DFT results

Task: estimate the r2SCAN result for a (001)-oriented surface of CaC2-type barium peroxide (film thickness 3.4 Å).
Answer: electron affinity 1.3 eV

Task: estimate the PBE result for the (11-20) surface of SnSiGe2 in R3m (8.2 Å film, hydrogen-capped).
Answer: electron affinity 3.3 eV

Q: What does PW91 give for the (0001) surface of 4H diamond (C) in P63/mmc (16.5 Å film, hydrogen-capped)?
A: The electron affinity is 0.9 eV.

Task: estimate the HSE06@PBE result for a (100)-oriented surface of alpha-cesium bifluoride (film thickness 9.2 Å).
Answer: electron affinity 0.9 eV

Q: What does r2SCAN give for the (001) surface of CdAs in Pbca (8.2 Å film)?
A: The electron affinity is 3.8 eV.

Task: estimate the HSE06 result for the (100) surface of Ga3As2Sb in I-4m2 (4.1 Å film).
Answer: electron affinity 3.5 eV

Q: What does LDA give for a (010)-oriented surface of monoclinic GeSi$_{4}$C in Cm, monoclinic (film thickness 3.6 Å)?
A: The electron affinity is 4.4 eV.

Q: What does MS2 give for a (11$\bar{2}$0)-oriented surface of trigonal Si$_{2}$CGe in P3m1, trigonal (film thickness 3.4 Å)?
A: The electron affinity is 4.4 eV.